DFT results

Task: estimate the RPBE//rev-vdW-DF2 result for AlI3(ads) → AlI2(ads) + I(ads) on iPr-dad-precovered (1.2 nm⁻²) Al/Ni-terminated NiAl(110) (1.64 nm² cell, iPr-dad: 1,4-diisopropyl-1,4-diazabutadiene) (remark: an earlier saddle may be higher).
Answer: energy of the transition state relative to the gas-phase reactant -0.30 eV

Task: estimate the optB88-vdW//rev-vdW-DF2 result for the reaction Ru(tmm)(CO)3* → Ru(CO)3* + tmm* on Al/Ru-terminated RuAl(110) (tmm: trimethylenemethane) (remark: the same calculation in rev-vdW-DF2 missed its lab check; DFT didn't follow the whole path).
Answer: energy of the transition state relative to the gas-phase reactant -2.62 eV